Computed values

Cu2ZnSnSe3Te (space group Cm) by DFT-PBEsol => mean atomic volume 24.0 Å³ per atom
trigonal Zn$_{2}$SeTe (space group No. 156), antimony-for-zinc substitution (next to 1 Se and 3 Te), 1/18 substitution by DFT-PBEsol (remark: doubtful) => ΔE$_{sub}$ 2.76 eV
monoclinic Cd$_{3}$PbS$_{4}$ (space group No. 8) by DFT-HSE06 => isotropic shear modulus μ (Hill approximation) 10.20 GPa, polycrystalline Young's modulus (Hill) 27.72 GPa, ν (Hill average) 0.359, longitudinal sound speed in the polycrystalline material 2.963 km/s, v$_{t}$ (polycrystal) 1.391 km/s, Debye temperature (elastic) 156.4 K
hexagonal AlCu$_{6}$Mg (space group No. 187), neutral interstitial carbon atom, 24-atom simulation cell by mBEEF => D(E) averaged from about 0.4 eV below to about 0.4 eV above E$_{F}$ 0.268 states/eV per atom
CdTiTeO6 (space group P312) by MACE-MPA-0+D3(BJ) (machine-learned potential) => min. optical phonon freq. at Γ (imag. as negative) 100.7 cm^-1
tetragonal AuCuRbCsCl$_{6}$ (space group No. 119) by MACE-MPA-0 (machine-learned potential) => ΔE$_{f}$ -1.21 eV/atom
manganese disulfide, two-dimensional structure by DFT-HSE06 => ionization potential (IP) 6.08 eV
CrRh3 (space group P63/mmc) by DFT-r2SCAN => D(E) averaged from about 0.4 eV below to about 0.4 eV above E$_{F}$ 1.042 states/eV per atom, max. atomic spin moment m$_{s}$ 0.001 μB
tetragonal In$_{5}$TiZr$_{4}$ (space group No. 123), (110) face, 8.7-Å-thick slab by DFT-r2SCAN => mean nearest-neighbor separation 3.044 Å, slab thickness between the outermost nuclei 6.904 Å, shortest interatomic distance 2.843 Å
monoclinic VZrHf$_{2}$Se$_{8}$ (space group No. 10), niobium-for-hafnium substitution (site 1 of 2), 1/4 substitution by rVV10 => D(E) averaged from about 0.4 eV below to about 0.4 eV above E$_{F}$ 0.301 states/eV per atom, spin polarisation near the Fermi level 57.75 %, total spin moment m$_{s}$ of the cell 2.999 μB, max. atomic spin moment m$_{s}$ 1.480 μB
AgCu19 (space group P-1), neutral Cu vacancy (site 3 of 10), 40-atom cell, Ag-rich by SOGGA11 (remark: doubtful: it includes the strain energy of another functional's geometry) => formation enthalpy 0.55 eV
BaFeAl3 (space group Pm-3m), Os substituting for Fe, 1 in 7 by DFT-HSE06 => D(E) averaged from about 0.4 eV below to about 0.4 eV above E$_{F}$ 0.289 states/eV per atom